{"formula": "Ba2TeCl2", "sg": "P-3m1", "xc": "r2SCAN", "min. optical phonon freq. at Γ (imag. as negative) [cm-1]": 62.18, "average κL at room temperature [W/m·K]": 2.734, "in-plane (⊥ c) lattice thermal conductivity at room temperature [W/m·K]": 2.699, "c-axis κ_lat at room temperature [W/m·K]": 2.803, "isotopically pure lattice thermal conductivity κ_pure at room temperature, averaged over x, y and z [W/m·K]": 2.755}
{"formula": "SrZn2SnSi", "sg": "I4mm", "xc": "PBEsol", "min. optical phonon freq. at Γ (imag. as negative) [cm-1]": -54.61}